DFT results

## a-InGaZnO4 obtained at a quenching rate of 3 K ps⁻¹, O atom (bonded to 1 In, 1 Ga and 2 Zn; to 1 In and 3 Zn without the defect; 3.42 Å from the defect) at interstitial H (charge -1; as a hydroxyl; nearest metals Zn at 2.5 Å, Zn at 2.6 Å, Ga at 2.7 Å, Zn at 2.8 Å and Ga at 3.2 Å)
DFT-r2SCAN results
remark: such values missed their lab check; a learned potential made the glass; metals trap two of the electrons, and in HSE06 such forms are almost never as stable as charge +1; includes a lasting rearrangement of the glass
¹⁷O quadrupolar coupling constant C_Q: -2.17 MHz
η (EFG): 0.81